Simulation summary

DFT (LDA) gives the (110) facet of cubic TiRhCoSn (No. 216) (6.5 Å film) (remark: not the ground state; doubtful) a largest local magnetic moment (spin contribution) of 0.000 μ_B. DFT-HSE06 predicts that Ho2CN2O2 (P-3m1) has a largest local magnetic moment (spin contribution) of 3.947 μ_B. GAM predicts that orthorhombic In2MnTeO8 (No. 65) has a largest local magnetic moment (spin contribution) of 3.074 μ_B. HISS predicts that rhombohedral YMg15C16N32 (No. 166) (remark: doubtful) has a largest local magnetic moment (spin contribution) of 0.039 μ_B.